tetragonal Bi2Ni2HfMg (space group I-42d, #122) / PET-OMat-S+D3(BJ) (machine-learned potential) / VRH shear modulus G: 56.89 GPa / Young's modulus (Voigt–Reuss–Hill average): 142.7 GPa / elastic modulus C11: 182.7 GPa / elastic modulus C12: 57.08 GPa / elastic modulus C13: 53.40 GPa / elastic modulus C33: 177.2 GPa
monoclinic Ru2Mo2CN (space group Pm, #6), neutral Mo monovacancy (V_Mo) (next to 2 C and 1 N), 36-atom cell, from the pure elements / GGA-PBEsol (remark: doubtful: it relaxed to a cell whose proportions differ from the given one's by over 8%) / formation enthalpy: 2.67 eV
tetragonal Sn2AuPdSr (space group P4/nmm, #129), (100) facet, 4.7 Å film / HSE06 / work function φ: 3.59 eV
orthorhombic HgCd2S2Se (space group Imm2, #44), (010) facet, 8.4 Å film / HSEsol / calculated smallest direct gap: 1.822 eV
tetragonal In5CoLa (space group P4/mmm, #123), Mn substitutional on Co (Mn_Co), 1 in 4 / HSE06 (remark: doubtful: it includes the strain energy of another functional's geometry) / ΔE_sub: -1.41 eV
tetragonal Al4Ni2PtCo (space group I4/mmm, #139), neutral Co-on-Pt antisite defect (Co_Pt), 32-atom cell / GGA-PBEsol / density of states within about 0.4 eV of the Fermi energy: 0.521 states/eV per atom / degree of spin polarisation around EF: -8.20 % / net spin magnetization integrated over the cell: 3.389 Bohr magnetons / maximum local spin moment: 0.664 Bohr magnetons
monoclinic Au5Pd5Mg2 (space group C2/m, #12), neutral Mg-on-Pd antisite defect (Mg_Pd) (next to 6 Au, 2 Mg and 4 Pd), 36-atom cell, from the pure elements / GGA-PBEsol (remark: doubtful) / formation enthalpy: -1.13 eV
Fr3KBrCl3 (space group Amm2) / GGA-PBEsol / VRH shear modulus G: 6.40 GPa / Young's modulus (Voigt–Reuss–Hill average): 16.69 GPa / ω_max(Γ) of the simulation cell: 142.4 cm^-1 / E_mix (ref. Fr3KBr4 and Fr3KCl4, both Cmmm): 0.175 meV/atom / Hill-averaged Poisson ratio: 0.305 / aggregate compressional wave velocity VP: 2.261 km s⁻¹